Computed values

[N12] monoclinic Mg2FeCu7In2 in P21, No. 4, mid pair: electronic DOS in a window of about ±0.4 eV centered on the Fermi energy = 0.545 states/eV per atom, degree of spin polarisation around EF = -23.97 %, net spin magnetic moment per cell = 4.655 Bohr magnetons, maximum atom-resolved spin moment = 2.357 Bohr magnetons
[PBEsol] rhombohedral MgNi2IrO6 in R3, No. 146, Pt on the Ni site (site 1 of 2), substitution level 1/8: electronic DOS in a window of about ±0.4 eV centered on the Fermi energy = 0.538 states/eV per atom, degree of spin polarisation around EF = 24.66 %, net spin magnetic moment per cell = 4.005 Bohr magnetons, maximum atom-resolved spin moment = 0.787 Bohr magnetons
[r²SCAN] orthorhombic Co2NiCu5 in Pmm2, No. 25: electronic DOS in a window of about ±0.4 eV centered on the Fermi energy = 0.618 states/eV per atom, degree of spin polarisation around EF = -35.54 %, maximum atom-resolved spin moment = 1.919 Bohr magnetons
[HSE06] orthorhombic Ca2Cu4GeAs3 in C222, No. 21, Sb on the As site (4-fold site), substitution level 1/9: electronic DOS in a window of about ±0.4 eV centered on the Fermi energy = 0.201 states/eV per atom
[r2SCAN+D3(BJ)] hexagonal Zr3NbC2N2 in P-6m2, No. 187: electronic DOS in a window of about ±0.4 eV centered on the Fermi energy = 0.299 states/eV per atom
[PBEsol] tetragonal SrZn4Si3 in P4/mmm, No. 123, Ba on the Sr site, substitution level 1/4: electronic DOS in a window of about ±0.4 eV centered on the Fermi energy = 0.224 states/eV per atom
[PBEsol] rhombohedral MgScPd4Sn2 in R-3m, No. 166: electronic DOS in a window of about ±0.4 eV centered on the Fermi energy = 0.423 states/eV per atom
[MS-B86bl] tetragonal PuOF in P4/nmm, No. 129 (remark: doubtful): electronic DOS in a window of about ±0.4 eV centered on the Fermi energy = 1.407 states/eV per atom, degree of spin polarisation around EF = 100 %
[LDA] tetragonal ZrTaIr2 in P4/mmm, No. 123: electronic DOS in a window of about ±0.4 eV centered on the Fermi energy = 0.744 states/eV per atom
[r2SCAN+SOC] trigonal Hf5TiC6 in P-3m1, No. 164, neutral C-site vacancy (site 3 of 3), supercell of 36 atoms: electronic DOS in a window of about ±0.4 eV centered on the Fermi energy = 0.121 states/eV per atom
[r2SCAN+SOC] monoclinic Ti10CuSb5 in C2, No. 5, neutral Ti-site vacancy (15-fold site), supercell of 32 atoms: electronic DOS in a window of about ±0.4 eV centered on the Fermi energy = 0.896 states/eV per atom
[HSE06] orthorhombic TiMo5PtAl in Pmm2, No. 25: electronic DOS in a window of about ±0.4 eV centered on the Fermi energy = 0.691 states/eV per atom
[PBEsol] hexagonal Co4NiCu in P-6, No. 174, Pd on the Cu site, substitution level 1/6: electronic DOS in a window of about ±0.4 eV centered on the Fermi energy = 1.020 states/eV per atom, degree of spin polarisation around EF = -65.99 %, maximum atom-resolved spin moment = 1.703 Bohr magnetons
[HSE06] tetragonal ThCuAsO in P4/nmm, No. 129: electronic DOS in a window of about ±0.4 eV centered on the Fermi energy = 0.025 states/eV per atom
[BLYP] tetragonal Ti2RhCuAl8 in P4/mmm, No. 123, Hg on the Al site (next to 5 Al, 2 Rh and 2 Ti), substitution level 1/16: electronic DOS in a window of about ±0.4 eV centered on the Fermi energy = 0.525 states/eV per atom
[r²SCAN] In4AlN2As3 in Cm, Sn substituting for In (next to 4 As), 1 in 12: electronic DOS in a window of about ±0.4 eV centered on the Fermi energy = 0.095 states/eV per atom
[PBEsol] tetragonal LaOsGe3 in I4mm, No. 107, Sn on the Ge site (6-fold site), doped with 16.7% tin: electronic DOS in a window of about ±0.4 eV centered on the Fermi energy = 0.383 states/eV per atom
[PBEsol] tetragonal CaZn11 in I41/amd, No. 141, neutral Zn-site vacancy (site 1 of 3), supercell of 24 atoms: electronic DOS in a window of about ±0.4 eV centered on the Fermi energy = 0.233 states/eV per atom
[HSE12] ZrMo2N3 in P63/mcm: electronic DOS in a window of about ±0.4 eV centered on the Fermi energy = 0.360 states/eV per atom
[HSE03] tetragonal Ba2Au4AgSi3 in P-4m2, No. 115: electronic DOS in a window of about ±0.4 eV centered on the Fermi energy = 0.356 states/eV per atom
[HSE06] Ta3W3B4 in C2, neutral B vacancy (site 3 of 3), 30-atom cell: electronic DOS in a window of about ±0.4 eV centered on the Fermi energy = 0.240 states/eV per atom
[HSE12s] monoclinic MgPt7Sb2P2 in C2/m, No. 12, Bi on the Sb site, substitution level 1/8 (remark: doubtful): electronic DOS in a window of about ±0.4 eV centered on the Fermi energy = 0.343 states/eV per atom
[PBEsol] Ni3InSnSe2 in R-3m: electronic DOS in a window of about ±0.4 eV centered on the Fermi energy = 0.523 states/eV per atom
[LDA] monoclinic SrAs3 in C2/m, No. 12, Ge on the As site (6-fold site), doped with 8.33% germanium: electronic DOS in a window of about ±0.4 eV centered on the Fermi energy = 0.186 states/eV per atom
[PBEsol] Ti11SbAl4C8 in Pm, close pair: electronic DOS in a window of about ±0.4 eV centered on the Fermi energy = 0.366 states/eV per atom, E(pair) − E(isolated defects) = 0.158 eV
[r²SCAN] tetragonal W2B in I4/mcm, No. 140, Y on the W site, substitution level 1/16: electronic DOS in a window of about ±0.4 eV centered on the Fermi energy = 0.470 states/eV per atom
[PBEsol] tetragonal Sr2Pt4Ga3Sn in P-4m2, No. 115, Pb on the Sn site, substitution level 1/4: electronic DOS in a window of about ±0.4 eV centered on the Fermi energy = 0.494 states/eV per atom
[HISS] triclinic Sn2Si5C4Ge3 in P1, No. 1, neutral Si-site vacancy (site 2 of 5), supercell of 28 atoms: electronic DOS in a window of about ±0.4 eV centered on the Fermi energy = 0.068 states/eV per atom
[OFR2] monoclinic Ti8Ta2Al4C5Cl in Cm, No. 8, two solute atoms far from each other: electronic DOS in a window of about ±0.4 eV centered on the Fermi energy = 0.429 states/eV per atom
[vdW-DF-C09] Ti2ZrMoSe8 in C2/m: electronic DOS in a window of about ±0.4 eV centered on the Fermi energy = 0.516 states/eV per atom, degree of spin polarisation around EF = 10.56 %, maximum atom-resolved spin moment = 0.866 Bohr magnetons
[HSE06] infinite-layer CaCuO2, N on the O site, substitution level 1/16: electronic DOS in a window of about ±0.4 eV centered on the Fermi energy = 0.193 states/eV per atom
[HSE06] triclinic Ti3Al7 in P-1, No. 2: electronic DOS in a window of about ±0.4 eV centered on the Fermi energy = 0.345 states/eV per atom